Simulation summary

compound; space group; system; theory; remark; result
diamond cubic silicon; Fd-3m, #227; B_{Si}–Si_{i}, charge 0, spin 1/2, about Cs symmetry, nucleus: Si with 4 Si at 2.34 to 2.35 Å, 3.48 Å from the atom with the most spin, mean of 2 alike; HSE06; this charge is never the stable one; "Voronoi atomic spin population ρ 0.034 electrons; net s-electron spin within the atom's projector augmented-wave sphere 0.003 electrons; PAW-sphere p spin population of the atom 0.008 electrons; d-orbital spin population in the atom's PAW sphere 0.002 electrons"
monoclinic zirconia; P21/c, #14; F_{i}–H_{i}, charge -1, spin 1/2, about C1 symmetry, nucleus: Zr with 7 O at 2.08 to 2.27 Å, 3.24 Å from the atom with the most spin; r²SCAN on HSE06 geometries; this charge is never the stable one; Voronoi atomic spin population ρ 0.136 electrons
4H-silicon carbide; -; P_{Si}–H_{i}, 4H polytype, charge +1, spin 1/2, on the hexagonal site of Si, about C3v symmetry, nucleus: Si with 4 C at 1.86 to 1.93 Å, 2.65 Å from the atom with the most spin, mean of 3 alike; PBEsol on HSE06 geometries; this charge is never the stable one; Voronoi atomic spin population ρ 0.035 electrons
monoclinic hafnium oxide; -; point defect C_{O}, charge +1, spin 1/2, on the O site with 3 Hf at a mean 2.08 Å, about C1 symmetry, nucleus: Hf with 7 O at 2.04 to 2.24 Å, 3.14 Å from the atom with the most spin; r²SCAN on HSE06 geometries; -; Voronoi atomic spin population ρ 0.011 electrons
beta-silicon nitride; -; point defect Fe_{i}, charge -2, spin 1, about Cs symmetry, nucleus: Si with 4 N at 1.71 to 1.79 Å and 1 Fe at 2.35 Å, 2.35 Å from the atom with the most spin; DD-PBE0 on HSE06 geometries; -; Voronoi atomic spin population ρ -0.016 electrons
zinc blende Si0.5Ge0.5; -; point defect Fe_{i}, an ordered alloy, charge 0, spin 1, about Td symmetry, nucleus: Si with 4 Ge at 2.40 Å, 8.2 Å from the atom with the most spin, mean of 24 alike; r²SCAN on HSE06 geometries; -; Voronoi atomic spin population ρ -0.001 electrons
quartz (silica); P3221, #154; point defect Ir_{i}, charge +1, spin 1, about C2 symmetry, nucleus: Si with 4 O at 1.60 to 1.63 Å, 3.4 Å from the atom with the most spin, mean of 2 alike; PBEsol on HSE06 geometries; -; Voronoi atomic spin population ρ 0.001 electrons
sinoite (disilicon dinitride oxide); -; point defect Zn_{Si}, charge +1, spin 3/2, about C1 symmetry, nucleus: Si with 1 O at 1.61 Å and 3 N at 1.70 to 1.75 Å, 3.36 Å from the atom with the most spin, mean of 3 alike; HSE06; not fully relaxed; "Voronoi atomic spin population ρ 0.000 electrons; net s-electron spin within the atom's projector augmented-wave sphere -0.003 electrons; PAW-sphere p spin population of the atom -0.008 electrons; d-orbital spin population in the atom's PAW sphere 0.004 electrons"
rutile (titanium dioxide); -; point defect W_{Ti}, charge +1, spin 1/2, about D2h symmetry, nucleus: Ti with 6 O at 1.93 to 1.99 Å, 2.98 Å from the atom with the most spin, mean of 2 alike; DD-PBE0 on HSE06 geometries; -; Voronoi atomic spin population ρ 0.054 electrons
bixbyite In2O3; Ia-3; Co on In's site, charge +1, spin 1/2, on the In site with 6 O at a mean 2.18 Å, about S6 symmetry, nucleus: Co with 6 O at 1.94 Å, part of the defect and with the most spin; PBEsol on HSE06 geometries; -; Voronoi atomic spin population ρ 0.822 electrons
cubic gallium phosphide; -; point defect V_{P}, charge 0, spin 1/2, about Cs symmetry, nucleus: Ga with 3 P at 2.35 to 2.41 Å, with the most spin, mean of 2 alike; r²SCAN on HSE06 geometries; this charge is never the stable one; Voronoi atomic spin population ρ 0.165 electrons
rutile SnO2; P42/mnm; Al on Sn's site, charge 0, spin 1/2, about C2v symmetry, nucleus: Sn with 6 O at 2.06 to 2.09 Å, 4.86 Å from the atom with the most spin, mean of 4 alike; HSE06; -; Voronoi atomic spin population ρ 0.000 electrons